With HSE06 hybrid DFT, we obtain for interstitial O near the interface of SiO2 on Si0.75Ge0.25(110) strained to Si (3.3 Å into the amorphous SiO2 from interface 1, bonded to 2 Si at charge 0, bonded to 2 Si at charge -2) (remark: one site in one model) a total spin magnetisation in charge state 0 of 0.00 Bohr magnetons, a shortest bond distance from the O atom, to a neighbouring Si, charge state 0 of 1.562 Å and an IAO atomic charge of O for the defect in charge state 0 of -0.89 e.

Calculations on a Se vacancy with added N near the interface of amorphous Al2O3 on monolayer WSe2 (1.6 Å into the monolayer WSe2 from interface 1) with HSE06+D3(BJ) (remark: one site in one model) yield a total spin magnetisation in charge state -1 of 0.00 Bohr magnetons, a shortest bond distance from the N atom, to a neighbouring W, charge state -1 of 2.009 Å and an IAO atomic charge of N for the defect in charge state -1 of -0.75 e.

With HSE06 hybrid DFT, we obtain for an O vacancy–Y complex (2 Y in place of 2 neighbouring Hf) near the interface between monoclinic HfO<sub>2</sub>(001) and amorphous SiO<sub>2</sub> (d = 0.7 Å from interface 1 into m-HfO<sub>2</sub>) (remark: one site in one model) a total spin magnetisation in charge state -2 of 0.00 Bohr magnetons.

With HSE06 hybrid DFT, we obtain for an interstitial C atom close to the interface between SiO<sub>2</sub> and 4H-SiC(1-100) (depth 0.6 Å in a-SiO<sub>2</sub> from interface 2, q = +2: 1 C and 1 O neighbours, q = -2: 1 C and 2 Si neighbours) (remark: one site in one model) a total spin magnetisation in charge state -1 of 1 Bohr magnetons, a shortest bond distance from the C atom, to a neighbouring O, charge state -1 of 1.388 Å, an IAO atomic charge of C for the defect in charge state -1 of -0.19 e and a largest Hirshfeld atomic magnetic moment, on C, in charge state -1 of 0.43 Bohr magnetons.

With HSE06 hybrid DFT, we obtain for an O vacancy with added H and OH near the interface of SiO2 on Si(001) (model 2) (0.8 Å deep in Si, measured from interface 1) (remark: one site in one model; its rebonding leaves an atom further out short of a bond) a total spin magnetisation in charge state -1 of 1 Bohr magnetons and a largest Hirshfeld atomic magnetic moment, on Si, in charge state -1 of 0.52 Bohr magnetons.

With HSE06 hybrid DFT, we obtain for interstitial H near the interface of amorphous Al2O3 on amorphous Si3N4 (2.3 Å into the amorphous Si3N4 from interface 2, bonded to 1 N at charge +1, bonded to 1 Al + 1 Si at charge -1) (remark: one site in one model; its depth differs with its charge) a total spin magnetisation in charge state -1 of 0.00 Bohr magnetons, a shortest bond distance from the H atom, to a neighbouring Si, charge state -1 of 1.504 Å and an IAO atomic charge of H for the defect in charge state -1 of -0.23 e.

With HSE06 hybrid DFT, we obtain for a Si dangling bond with three N back-bonds plus an added H atom near the interface between Si<sub>3</sub>N<sub>4</sub> and the polar faces of GaN (1.0 Å into amorphous Si<sub>3</sub>N<sub>4</sub> from interface 2 (N face, (000-1), of GaN)) (remark: one site in one model) a total spin magnetisation in charge state 0 of 0.00 Bohr magnetons.

Calculations on gallium on the hafnium site near the interface of a-HfO<sub>2</sub> on a-InGaZnO<sub>4</sub> (within a-HfO<sub>2</sub>, 2.0 Å beyond interface 2, first shell of 6 O) with HSE06 hybrid DFT (remark: one site in one model) yield a total spin magnetisation in charge state +1 of 0.00 Bohr magnetons, a shortest bond distance from the Ga atom, to a neighbouring O, charge state +1 of 1.795 Å and an IAO atomic charge of Ga for the defect in charge state +1 of 1.04 e.